| Formula | Space group | System | Functional | Remark | Average DOS within approximately ±0.2 eV of the Fermi level [states/eV per atom] |
|---|---|---|---|---|---|
| La3B2N4(100) surface | Immm | 5.4 Å film | HSEsol+SOC | doubtful: the cells may differ in a second way, such as a distortion that only some of them made, so their differences needn't come from the stated change | 0.262 |
| Ti4Nb2Mo | - | (001) thin film, about 12 Å thick ({11-20} on the underlying hexagonal axes), with V for the outermost Nb | DFT (PBEsol) | - | 1.530 |
| ZrAuZn2(110) surface | F-43m | 11.4 Å film | HSE06 hybrid DFT | - | 0.261 |
| Ti2V3Si4(010) surface | P21/c | 12.8 Å film | vdW-DF3-opt2 | - | 0.672 |
| Fe2Ga2S5 | P63/mmc | freestanding sheet, 2 layers | r2SCAN meta-GGA | not the ground state; doubtful: the cells may differ in a second way, such as a distortion that only some of them made, so their differences needn't come from the stated change | 0.353 |
| Ba4Mg3Ag | P4/mmm | - | HISS | - | 0.817 |
| Zr3Ga3Al | - | (100) film, about 10 Å thick (on the ordered crystal's own axes), with Cd for the outermost Al | HSE06 hybrid DFT | - | 0.428 |
| Mg4ZrAg5(110) surface | P4/mmm | 6.8 Å film | DFT (PBEsol) | doubtful | 0.499 |